* the reaction Mo(CH2CHCH2)4* → Mo(CH2CHCH2)3* + CH2CHCH2* on Mo(110) precovered with 9.1 NH per nm², 1.75 nm² cell: harmonic transition-state theory on RPBE//rev-vdW-DF2 (remark: the layer has a lower arrangement that the search missed; any barrier to entering the layer is left out; may be too fast, as any rise to the separated fragments isn't counted) log10 of the probability of reaction per impinging gas molecule at 300 °C, provided the layer does not block it -19.5